LDA run on Ca2Ni4ZnP3 (space group C222), S substituting for P (5-fold site), 1 in 9 (remark: doubtful: it includes the strain energy of another functional's geometry) finished: substitution energy E_sub = -0.14 eV
r2SCAN run on SrAl2Ge2O8 (space group P-3) (remark: doubtful) finished: hole eff. mass (directional harmonic avg.) = 5.878 m_e
HSE06 run on (10-10)-oriented hexagonal intermetallic CaCuSn surface (space group P-62m, hexagonal), 6.4 Å slab (remark: doubtful: it includes the strain energy of another functional's geometry) finished: surface energy σ = 0.89 J/m2
vdW-DF2 run on D022 TaAl3 (space group I4/mmm, tetragonal), As_Al center (site 2 of 2), 1 out of 27 (remark: doubtful: it includes the strain energy of another functional's geometry) finished: substitution energy E_sub = 1.94 eV